First-principles data

Formula; Symmetry; System; Theory; Remark; Result
HfBeSi; P63/mmc; (10-11)-oriented surface; r2SCAN; -; surface energy 2.37 J/m²
Nd3AgSiS7; P63; -; r²SCAN+rVV10; -; formation energy -1.78 eV per atom
PtPb4; Ccce; -; r2SCAN; -; "surface energy of the lowest termination of the easiest face 0.23 J/m²; work function of the lowest termination of the easiest face 3.79 eV"
TcMn4Ge3; P-31m; -; r2SCAN; -; energy of the cheapest swap of two unlike atoms 0.08 eV
TiCrAs; P-62m; (10-11)-oriented surface; r2SCAN; -; surface energy 1.59 J/m²
bismuth tungstate (Bi2WO6); Aea2; (110)-oriented surface; r²SCAN+rVV10; a learned potential puts a cut that couldn't be used 0.11 J/m² lower; "semilocal electron affinity 3.92 eV; semilocal ionisation energy 6.23 eV"
Li2BaSiTe4; I-42m; -; HSE06; -; "calculated least direct gap 1.41 eV; density 4.53 g/cm³; energy above competing phases -26 meV/atom"
beta-sodium aluminate; -; (100)-oriented surface; RPBE; -; adsorption energy of H by RPBE 0.01 eV
CaTe2O5; P21/c; -; r²SCAN for the defects, against the other code's G0W0 band edges; -; "p-type doping limit above G0W0's valence-band top 2.08 eV; n-type doping limit below G0W0's conduction-band bottom 1.30 eV"
MgAg3In3; R-3; -; r2SCAN; -; volume 22.2 Å³ per atom
Tb4Se3; R-3m; -; r²SCAN+rVV10; -; volume 25.5 Å³ per atom
ZrGeTe; P4/nmm; -; LDA; -; formation energy -0.89 eV per atom
RbNdTe4; P4/nbm; -; r²SCAN+rVV10; -; "shear modulus 18 GPa; Young's modulus 45 GPa"
YMnSi; Pnma; -; r2SCAN; -; "density 4.95 g/cm³; energy above competing phases 16 meV/atom; cohesive energy 4.67 eV/atom; states at Fermi level 0.80 per eV per atom"
Eu2RuH6; Fm-3m; (111)-oriented surface; r2SCAN; -; surface energy 0.58 J/m²
CrSiSe3; R-3; (0001)-oriented surface; r²SCAN+rVV10; -; ionization energy 6.03 eV
LiMn4O8; P212121; -; r²SCAN+U; -; "free energy of adsorbed OH 0.91 eV; overpotential of oxygen evolution 0.86 V; free energy of the step from OH to O 2.09 eV; distance from 1.6 eV of the free energy of the step from OH to O 0.49 eV"
Cd2TeSe; P-4m2; (112) surface; r²SCAN+rVV10; -; "semilocal electron affinity 4.65 eV; semilocal ionisation energy 5.63 eV"
Cu2CdSiTeSe3; Cm; -; HSE06; -; calculated band gap 1.38 eV
Hg3CdS4; I-42m; -; HSE06+D3; -; magnetic moment 0.00 μB per atom
Hf4RhCu; P4/mmm; (103)-oriented surface; r²SCAN+rVV10; -; work function 4.24 eV
LaAlSi; I41md; (110) surface; r2SCAN; -; surface energy 1.13 J/m²
MgRuO4; Cmmm; -; a learned potential, on slabs that it relaxed and DFT didn't; -; "mean surface energy of the equilibrium shape, from slabs that a learned potential relaxed and DFT didn't 1.05 J/m²; share of the equilibrium shape on its main form of face, from slabs that a learned potential relaxed and DFT didn't 38.4 %; flatness of the equilibrium shape, from slabs that a learned potential relaxed and DFT didn't 1.06; elongation of the equilibrium shape, from slabs that a learned potential relaxed and DFT didn't 1.07; sphericity of the equilibrium shape, from slabs that a learned potential relaxed and DFT didn't 0.95"
K4SeCl2; I41/amd; -; r2SCAN; -; electronic permittivity by r2SCAN 2.64